First-principles data

[GW (G0W0 from r2SCAN)] ErCsSe₂ (R3̄m) (remark: 4f levels left out): calculated E_gap = 3.33 eV
[HSE] AgSbTe (C2/m): calculated E_gap = 0.00 eV
[HSE] Sc₆TeO₁₂ (R3̄): calculated E_gap = 5.40 eV
[HSE] Mg2ZnTe3 (Cc): calculated E_gap = 2.92 eV
[HSE] CrGdB₄ (Pbam): calculated E_gap = 0.00 eV
[r²SCAN] Al₂MnSi (P4₂/mnm): calculated E_gap = 0.53 eV
[r²SCAN] MgCu₂SiSeS₃ (Pmn2₁): calculated E_gap = 1.96 eV
[r²SCAN] NiMo₃B₃ (Cmcm): calculated E_gap = 0.00 eV